First-principles data

According to r2SCAN with HSE06 band edges, N-site S in monoclinic SrSiN2 (space group P21/c) (atomic position 4e: 0.29, 0.09, 0.92) (remark: further charges may be stable) has an emission width at 300 K (hole capture at charge 0) of 0.80 eV.

At the r2SCAN with HSE06 band edges level, Sb-site Sn in half-Heusler YPdSb (space group F-43m) (remark: Its formation energy is below zero at every Fermi level, so either the crystal takes up this defect in bulk, or a competing phase that would limit it isn't listed) shows a transition level above valence band (0/-1) of 0.01 eV and a transition level below conduction band (0/-1) of 0.42 eV.

At the HSE06 level, O on N's site next to Zn on Al's site in wurtzite AlN (space group P63mc) (remark: shallow levels aren't counted) shows a highest stable charge of 1 e and a lowest stable charge of 0 e.

According to r2SCAN with HSE06 band edges, Ge-site Si in α-quartz GeO2 (under the most favorable growth conditions for the defect) has a formation energy with Fermi level in mid gap of -0.03 eV.

According to r2SCAN with HSE06 band edges, Zn-site Al in monoclinic Cu2ZnSiTe3S (space group Cm) has a transition level above valence band (+1/0) of 1.08 eV and a transition level below conduction band (+1/0) of 0.02 eV.

At the r2SCAN+rVV10 with HSE06 band edges level, Bi-site C in hexagonal CaAgBi (space group P63mc) shows a transition level above valence band (0/-1) of 0.00 eV and a transition level below conduction band (0/-1) of 0.12 eV.

At the HSE06 level, the (010) surface of AlCl3 (space group C2/m) (ending in half a plane of Cl over Al, from the bulk band edges) shows an ionization potential of 9.75 eV.

According to r²SCAN, a neutral B vacancy in Sr3Si2B6O16 (space group P-1) (site 2i at 0.47 0.31 0.96, B-rich) has a formation energy of 9.11 eV.

At the r2SCAN+U level, the (010) face of orthorhombic CaFeGaO4 (space group Cmcm) (outermost layer a half-occupied layer of O, subsurface FeGa) shows a surface energy of 0.71 J/m².

According to r²SCAN, a defect pair of Si-site Mg and Si-site Mg in β-Si3N4 has a transition level above valence band (-2/-3) of 1.49 eV.

According to r²SCAN, Ca in dilute solid solution in orthorhombic EuZrSe3 (space group Pnma) (remark: it replaces Eu; with a chemical potential of -3.8 eV for the replaced atom) has a heat of solution from its element of -3.41 eV.

According to r²SCAN, the (11-20) surface of Zr6NiBi2 (space group P-62m) (ending in Zr over 2 Zr and, on the other side, ending in 2 Zr over NiBi2) has a mean surface energy of 1.42 J/m² and a mean tensile surface stress averaged over directions of 0.4 N/m.